Task: estimate the RPA@PBEsol result for Ni2 Pd1 (P-3m1, no. 164) (remark: doubtful: it includes the strain energy of another functional's geometry).
Answer: E_form 0.0 eV per atom

Task: estimate the DFT-HSE06 result for Nb1 O6 W2 (P4₂/mnm, no. 136).
Answer: calculated energy band gap 0.0 eV

Task: estimate the DFT-PBEsol result for KNaPH (P3m1).
Answer: E_form -0.3 eV per atom

Q: What does DFT-PBEsol give for GdMnRuGe2 (I-4m2) (+3% biaxial strain in the (001) plane)?
A: The cell length a is 4.127 Å, the c is 10.29 Å, the ρ_calc is 8.684 g cm⁻³, the ⟨dNN⟩ is 2.591 Å, the shortest bond length from Gd to its first coordination sphere is 3.181 Å and the maximum first-shell bond length around gadolinium is 3.299 Å.

Q: What does DFT-r2SCAN give for Co1 Pd1 Si4 (R-3m, no. 166) (on the lattice of RuPdSi4)?
A: The ⟨dNN⟩ is 2.383 Å and the ⟨d⟩ from the Co site to its 8 NNs is 2.398 Å.

When ZnGeAs2 (chalcopyrite, I-42d) at ambient pressure is measured, the band gap is 1.15 eV (at Γ).
Q: What does DFT-HSE06 give for chalcopyrite ZnGeAs₂ (I-42d, no. 122) (at 0.5 GPa)?
A: The calculated energy band gap is 1.1 eV.

Q: What does PET-MAD-S 1.6 (machine-learned potential) give for Mo4 Pd1 Pt5 (P4/mmm, no. 123)?
A: The volume is 15 A^3/atom.

Task: estimate the PET-OMat-S (machine-learned potential) result for Fe1 Sn3 Sr1 (I4mm, no. 107).
Answer: E_form -0.2 eV per atom

Q: What does DFT-HSE06 give for Al2 Co1 Ga1 (Cmcm, no. 63) (remark: without LO-TO splitting)?
A: The ω_max(Γ) is 406 cm⁻¹.

Measurements on Bi2 Se3 (tetradymite, R-3m) find a band gap of 0.27 eV (298 K).
Q: What does TASK give for Bi2 Se3 (P31c, no. 159)?
A: The calculated minimum direct energy gap is 1.560 eV.

Task: estimate the SevenNet-0 (machine-learned potential) result for Ca1 In1 Sn1 (P6₃/mmc, no. 194).
Answer: elastic constant C11 42.07 GPa, elastic constant C12 44.17 GPa, elastic constant C13 22.54 GPa, elastic constant C33 44.16 GPa and elastic constant C44 9.37 GPa

Q: What does HSEsol give for Ba2PtCuSb2 (P-6m2)?
A: The volume is 29 A^3/atom.